First-principles data

With r2SCAN+rVV10, we obtain for an O vacancy near the interface of a-Al2O3 on ML WSe2 (layer: amorphous Al2O3, distance from interface 2: 5.5 Å, bonded atoms: 3 Al) (remark: one site in one model; shallow levels aren't counted; includes a wider rearrangement of the stack; a lower structure may be missing) a stable charge with the Fermi level at the VBM of monolayer WSe2 of 2 e and a stable charge with the Fermi level at the CBM of monolayer WSe2 of 0.00 e.